Task: estimate the PET-OMAD-S (machine-learned potential) result for Pb2Bi2Te5 (space group R3m) (remark: doubtful: it includes the strain energy of another functional's geometry).
Answer: ΔEf -0.24 eV per atom
In experiments on Pb2Bi2Te5 (P-3m1), the formation enthalpy is -225 kJ/mol.

Task: estimate the PBE result for Al2InGaSe6 (space group P-3m1).
Answer: ΔEf -0.54 eV per atom

Q: What does PBE give for Ni3Hg2Ga (space group P4/mmm)?
A: The ΔEf is 0.00 eV per atom.

Q: What does PBEsol give for TiWAl2 (space group Pmmm)?
A: The ΔEf is -0.22 eV per atom.

Task: estimate the PBE+rVV10L result for PbHfO3 (space group P4mm).
Answer: ΔEf -2.65 eV per atom

Task: estimate the PBE result for Al3As2Sb (space group C2221).
Answer: ΔEf -0.36 eV per atom

Q: What does PBEsol give for Sc4O3S3 (space group P2/m) (remark: doubtful: it includes the strain energy of another functional's geometry)?
A: The ΔEf is -2.60 eV per atom.

Task: estimate the PBEsol result for RbMnPBr (space group Cc) (remark: not the ground state).
Answer: ΔEf -0.53 eV per atom

Q: What does r2SCAN give for Ba2TiSnO6 (space group Pmm2) (remark: doubtful: it includes the strain energy of another functional's geometry)?
A: The ΔEf is -2.95 eV per atom.

Q: What does r2SCAN give for B4N3P (space group Cm)?
A: The ΔEf is -0.68 eV per atom.

Task: estimate the PBE result for GeAs2S2Te2 (space group Imm2).
Answer: ΔEf 0.04 eV per atom

Q: What does LDA give for Ag2CuSn (space group P21/m)?
A: The ΔEf is 0.01 eV per atom.

Task: estimate the MACE-MPA-0 (machine-learned potential) result for Ni7Al2Pb2 (space group P-6m2).
Answer: ΔEf -0.04 eV per atom

Task: estimate the PBE+U result for EuGe2P2 (space group P42mc).
Answer: ΔEf -0.47 eV per atom

Q: What does PBE give for AsTaO4 (space group Cmmm) (initial symmetry P-1)?
A: The ΔEf is -1.96 eV per atom.

Task: estimate the PBE result for Sr2HfSnO6 (space group P4/mmm) (remark: doubtful: it includes the strain energy of another functional's geometry).
Answer: ΔEf -2.73 eV per atom